Simulation summary

NbMoS₄ (space group #187), Cl(S) (next to 3 Nb), site fraction 1/16 / GFN1-xTB (tight binding) / electronic DOS in a window of about ±0.4 eV centered on the Fermi energy: 0.402 states/eV per atom
Pd (space group Fm-3m) / PBE+SOC (remark: doubtful) / electronic DOS in a window of about ±0.4 eV centered on the Fermi energy: 1.588 states/eV per atom
Ta₂CoNiSi₂ (space group #160), Ni(Si)⁰ (next to 3 Co and 1 Ni), 24-atom host supercell / DFT (PBE) / electronic DOS in a window of about ±0.4 eV centered on the Fermi energy: 0.154 states/eV per atom
Ti3IrSi4 (space group Pm) / r²SCAN+D3(BJ)-ATM / electronic DOS in a window of about ±0.4 eV centered on the Fermi energy: 0.508 states/eV per atom
Pt₃Al (space group #127) / DFT (PBE) (remark: doubtful: the average over energy may be far from the value at the Fermi level itself, and can even change the other way) / electronic DOS in a window of about ±0.4 eV centered on the Fermi energy: 0.526 states/eV per atom
MnFePd₆ (space group #225) / rVV10 / electronic DOS in a window of about ±0.4 eV centered on the Fermi energy: 0.878 states/eV per atom / degree of spin polarisation around EF: -29.13 % / largest atomic spin magnetic moment: 3.920 Bohr magnetons
ZrCuSiAs (space group P4/nmm), Hf substituting for Zr, 1 in 8 / DFT (PBEsol) / electronic DOS in a window of about ±0.4 eV centered on the Fermi energy: 0.194 states/eV per atom
Ta₂Si (space group #140), Ni(Si), site fraction 1/8 / DFT (LDA) / electronic DOS in a window of about ±0.4 eV centered on the Fermi energy: 0.589 states/eV per atom
Ta₂WTiSi₄ (space group #25), Mo(Ta) (next to 6 Si, 2 Ta and 4 W), site fraction 1/8 / DFT (PBE) / electronic DOS in a window of about ±0.4 eV centered on the Fermi energy: 0.486 states/eV per atom
TiWAl4 (space group Fdd2) / revTPSS / electronic DOS in a window of about ±0.4 eV centered on the Fermi energy: 0.588 states/eV per atom
ZrTi3N4 (space group Cmmm), P substituting for N (next to 5 Ti and 1 Zr), 1 in 16 / rSCAN / electronic DOS in a window of about ±0.4 eV centered on the Fermi energy: 0.420 states/eV per atom
CoNi3Si8 (space group Cmmm), neutral Ni vacancy (site 2 of 2), 24-atom cell / DFT (PBEsol) / electronic DOS in a window of about ±0.4 eV centered on the Fermi energy: 0.269 states/eV per atom